{"formula": "carbon-depositing step CHCC* → CHC* + C* on aluminum-terminated NiAl(100)", "xc": "r2SCAN+rVV10//rev-vdW-DF2", "remark": "the same calculation in rev-vdW-DF2 missed its lab check; a much lower path may exist", "forward barrier E_a,fwd, referenced to the adsorbed reactant [eV]": 2.17}
{"formula": "thermally activated ALD of Ru on ruthenium (0001) with a Ru(CH2CHCH2)2(η⁴-1,5-cod) half-cycle followed by the H2 half-cycle", "case": "doses: 10 Pa for 2 s then 100 Pa for 10 s, with 5 s purges, cod: 1,5-cyclooctadiene", "xc": "a mean-field microkinetic model on r2SCAN+rVV10//rev-vdW-DF2 (worse than guessing on published processes)", "remark": "this model missed its lab check; the model has no sink for the precursor's carbon, so any that stays limits growth; no growth of Ru; that may be false, as this functional puts deposition too far uphill", "net Ru loading per cycle at T = 200 °C [atoms/nm²]": 0.00}
{"formula": "hexagonal V2AlC (vanadium aluminum carbide)", "sg": "P6_3/mmc, No. 194", "case": "vacancy-mediated Sn diffusion, on the Al sublattice, in a pair with one Al vacancy", "xc": "DFT (r2SCAN)", "Sn magnetic moment at the saddle point [μ_B]": 0, "transition-state relaxation volume [Å^3]": 5.5, "shortest Sn-Al interatomic distance at the saddle point [Å]": 2.73, "shortest Sn-V interatomic distance at the saddle point [Å]": 2.73}
{"formula": "hexagonal lanthanum oxide", "sg": "P-3m1, No. 164", "case": "Zn at the La position (Zn_La), charge -2, spin 1/2, about Cs symmetry, nucleus: O with 5 La at 2.38 to 2.90 Å, 3.13 Å from the atom with the most spin, mean of 3 alike", "xc": "hybrid DFT (HSE06)", "remark": "this charge is never the stable one", "principal component of A(¹⁷O) with the smallest absolute value [MHz]": -18.6, "¹⁷O HFC principal value A_ii (second largest in magnitude) [MHz]": -18.7, "oxygen-17 hyperfine interaction tensor eigenvalue farthest from zero [MHz]": -29.9, "core spin-polarisation contribution to A_iso(¹⁷O) [MHz]": 2.81}
{"formula": "a-InZnO (In:Zn = 2:1)", "case": "O atom (bonded to 3 In; to 3 In and 1 Zn without the defect; 3.72 Å from the defect) at an O vacancy (charge +2; the missing O was bonded to 3 In; nearest metals In at 2.3 Å, In at 2.3 Å, In at 2.4 Å, Zn at 3.1 Å and In at 3.6 Å)", "xc": "DFT (r2SCAN)", "remark": "such values missed their lab check; a learned potential made the glass", "¹⁷O NMR quadrupolar coupling parameter C_Q [MHz]": 5.14, "quadrupole asymmetry parameter η": 0.12}
{"formula": "gas-phase dissociative ionization e⁻ + VHEt3 → VHEt2⁺ (rearranged) + C2H5 + 2 e⁻", "xc": "PBE0-D3(BJ)//ωB97X-D3(BJ)", "remark": "not checked against measurements; a ground state's spin is unsure", "thermochemical threshold at 0 K [eV]": 8.35}
{"formula": "interstitial H near the interface of ZrO2/SiO2 on Si(001)", "case": "4.9 Angstrom into the amorphous ZrO2 layer from interface 2, the first SiO2–ZrO2 interface, bonded to 1 O at charge +1, to 3 Zr at charge -1", "xc": "hybrid DFT (HSE06)", "remark": "one site in one model; this method missed its lab check; includes rebonding", "mass-weighted atomic displacement on charge capture or emission, ΔQ (+1/-1) [amu^½ Å]": 7.6}
{"formula": "amorphous Ta2O5 surface with an OH density of 4.7 nm⁻²", "case": "reaction O-H* + O-Ta(NMe2)4* → (O)2Ta(NMe2)3* + HNMe2 (later ligand exchange; following O-H* + Ta(NMe2)5 → O-Ta(NMe2)4* + HNMe2; the grafted Ta is bonded to one O and one OH of the surface), periodic surface cell, 1.27 nm²", "xc": "ωB97M-V//r2SCAN+rVV10", "remark": "r2SCAN+rVV10 missed its lab check on barriers; one patch of a glass that a learned potential made", "energy barrier measured from the start of the path [eV]": 0.02, "activation energy of the reverse reaction starting from the adsorbed products [eV]": 1.00, "maximum uphill energy along the full pathway through desorption, from any state to any later one [eV]": 1.22}
{"formula": "hydroxylated (-111)-oriented monoclinic HfO2 surface with 2.3 × 10¹⁴ terminal and 2.3 × 10¹⁴ bridging OH per cm²", "case": "band of the O-H stretch of hydrogen-bonded OH bonded to two Hf (the lower in wavenumber of 2 such; one mode per cell) at the reacting site after the step O-H* + MoOCl4 → O-MoOCl3* + HCl, supercell cross-section 1.3 nm²", "xc": "r2SCAN+rVV10", "remark": "other bonds also changed, which the equation doesn't show; the product may have lower forms", "average length of the bonds undergoing the stretching vibration [Å]": 0.980, "axial component of the bond's Cartesian interatomic force constant [eV/Å²]": 39.5, "d_HB(H···O) [Å]": 1.68}
{"formula": "pristine m-WO3(001) after substitution of S for 2.8 O/nm²", "case": "reaction O(surface) + 1/2 S2(g) → S(surface) + 1/2 O2(g), 1.08 nm^2 surface supercell", "xc": "RPBE//r2SCAN+rVV10", "remark": "not checked against measurements", "mean ΔE_rxn from zero up to this coverage [eV]": 1.80}
{"formula": "splitting of surface-bound MoOBr4 into surface-bound MoBr4 and one oxygen adatom on the molybdenum/silicon-terminated (110) face of tetragonal MoSi2", "xc": "harmonic transition-state theory on rev-vdW-DF2", "remark": "this method missed its lab check on barriers", "log10 of the forward rate coefficient in s⁻¹ at 200 °C": 5.2, "log10 of the forward rate coefficient in s⁻¹ at 300 °C": 6.5, "log10 of the forward rate coefficient in s⁻¹ at 400 °C": 7.4, "300 °C reverse rate constant per site at unit coverages, log10(k/s⁻¹)": 0.5, "log10 of the reactive sticking coefficient at 300 °C": 0.0}
{"formula": "(100) surface of LiF", "case": "ligand transfer F* + SiCl(CH3)3 → Cl* + SiF(CH3)3, which hands Cl to a top Li atom (originally bonded to 5 F), 1.18 nm^2 surface supercell", "xc": "ωB97M-V//r2SCAN+rVV10", "remark": "not checked against measurements", "binding energy of the reactant on the surface before reaction (negative if bound) [eV]": -0.35, "ΔE_rxn (separated reactants → adsorbed products, before desorption) [eV]": 0.43, "reaction energy ΔE = E(separated products) − E(separated reactants), lowest-energy surface structure found [eV]": -0.13}